Computed values

VPd2Au (I4/mmm) by DFT (LDA) => volume 14.3 Å³/atom
Ba2Sb2O7 (Imma) by DFT-r2SCAN => volume 14.8 Å³/atom
AgAuO·H2O (P21) by r²SCAN+rVV10 => calculated band gap 0.00 eV
TiCrAs (P-62m), (10-11) facet, no spin by DFT-PBEsol (remark: perhaps lowered by a distortion) => surface energy 2.00 J/m2